compound & symmetry & system & method & remark & result \\
\hline
ordered ZnTe$_{0.5}$Se$_{0.5}$ & Pmc2$_{1}$ & - & PBEsol & - & cell volume per atom 25 A^3/atom \\
wurtzite AlN & P63mc & neutral Al interstitial, 48-atom cell & LDA & doubtful & M$_{tot}$ per cell 0.332 Bohr magnetons; maximum local spin moment 0.092 Bohr magnetons \\
hafnium titanium nitride Hf$_{2}$TiN$_{3}$ & P$\bar{3}$m1 & neutral Ti vacancy, 48-atom cell, from the pure elements & PBE & - & E$_{f}$ 3.0 eV \\
ordered LiTa$_{0.5}$Nb$_{0.5}$O$_{3}$ & R3 & neutral Ta vacancy, 40-atom cell & PBEsol & - & theoretical largest energy gap near the Fermi level 2.681 eV; theoretical occupied-unoccupied gap 0.000 eV \\